Ni5Co6Ir (Cmmm, #65), [001] axis strained uniaxially by +3% by DFT (PBEsol) → volume 11 Å³ per atom
ZnFeNb2 (P4/mmm, #123) by MACE-MPA-0 (machine-learned potential) → volume 15 Å³ per atom
Al6PAs5 (R3, #146) by DFT (PBEsol) → volume 22 Å³ per atom
AuAg8 (I4/mmm), +1% biaxial strain in the (001) plane by GFN1-xTB (tight binding) → volume 19 Å³ per atom
VTiSc2O6 (R3, #146) by DFT (PBEsol) (remark: not the ground state) → volume 11 Å³ per atom
Eu3SnZnTe5 (R3m), +3% biaxial strain in the (0001) plane by DFT (r2SCAN) → volume 33 Å³ per atom
ordered MoBr3.5Cl0.5 (Cm, #8) by r²SCAN+rVV10 → volume 27 Å³ per atom
TlCdZnAgS4 (Aem2, #39) by hybrid DFT (HSE06) → volume 24 Å³ per atom
Mo4Ti5 (P-3m1, #164), +1.2% equibiaxial strain in (10-10) by EAM (force field) → volume 17 Å³ per atom
Co3Cu (P63/mmc) by SCAN+rVV10 → volume 11 Å³ per atom
PtZrSe3Te (Cm, #8), under an applied pressure of 1.5 GPa by r²SCAN+rVV10 → volume 24 Å³ per atom
Pd8Sn3 (C2/m), +1.5% uniaxial strain along [100] by DFT (PBEsol) → volume 16 Å³ per atom
Hg6Mg2Sr (Immm, #71), +3.6% equibiaxial strain in (001) by PET-OMAD-S (machine-learned potential) (remark: doubtful: it relaxed to a cell whose proportions differ from the given one's by over 8%) → volume 24 Å³ per atom
CrTi2CN2 (Fmm2, #42), under an applied pressure of 8 GPa by hybrid DFT (HSE06) → volume 9 Å³ per atom
Co2Ti4ScY (Pm, #6), under an applied pressure of 10 GPa by DFT (PBEsol) → volume 16 Å³ per atom
B8 barium oxide, -2.4% equibiaxial strain in (11-20) by DFT-LDA → volume 19 Å³ per atom